Calculated properties

According to DFT-HSE06, the (001) Gd2W4O15 surface (P-1) (terminated by 2 O, with 2 W beneath, from the bulk band edges) has an electron affinity (EA) of 5.19 eV.

At the DFT-r2SCAN level, a random alloy of SrBi1.5Sb0.5O6 (P-31m) shows an E_mix of 3.5 meV atom⁻¹, a regular-solution interaction parameter of 0.084 eV per shared site, a calculated density of 6.58 g/cc and a deviation from Vegard's law, (V − V_Vegard)/V_Vegard of 0.0 %.

At the r2SCAN+rVV10 level, the (011) BaMg2Se3 surface (Immm) (terminated by half a layer of Ba, with Se beneath, from the bulk band edges) shows an ionization potential (IP) of 4.10 eV.

According to r2SCAN+rVV10 with HSE06 band edges, an oxygen self-interstitial (O_i) in orthorhombic inverse perovskite Sr3SiO (growth conditions most conducive to defect formation) (remark: further charges may be stable) has a formation energy E_f of the defect with charge 0 for a Fermi level at the top of the valence band of 1.15 eV.